Calculated properties

According to HISS, a sheet of In8TeS2Se5 [Pm] (2 layers) has a calculated lowest direct bandgap of 2.185 eV.
At the MS0 level, the (110) surface of LaGaSe2 [Pmc21] (10.2 Å film) shows an electron affinity (EA) of 3.4 eV.
According to r2SCAN+rVV10, substitutional Mn on the Ta site (MnTa) in GaTa2C MAX phase [P6_3/mmc, No. 194] (1 of 16 replaced) has a substitution energy E_sub of 1.1 eV.
At the DFT-HSE06 level, the Cu4Pt3(101) surface [I4/mmm, No. 139] (8.2 Å thick film) shows a density of states within about 0.2 eV of the Fermi energy of 0.435 states/eV per atom.
At the DFT-HSE06 level, the In3ZnBa(100) surface [I4mm, No. 107] (9.4 Å thick film) shows a density of states within about 0.2 eV of the Fermi energy of 0.501 states/eV per atom.
At the DFT-PBEsol level, substitutional Ag on the Zn site (AgZn) (site 3 of 3) in AlZn4Ca2Ge3 [P-4m2, No. 115] (1 of 16 replaced) shows a density of states within about 0.4 eV of the Fermi energy of 0.199 states/eV per atom.
Experiment gives bulk HfOsAs (C22 (Fe2P type), P-62m) a band gap of 0 eV (a metal, no gap). According to optB88-vdW, the (10-10) surface of HfOsAs [P-62m] (22.5 Å film) has a calculated band gap of 0.0 eV.
At the DFT-PBEsol level, Al2Fe8Si [C2/m, No. 12] shows a formation energy of -0.2 eV/atom.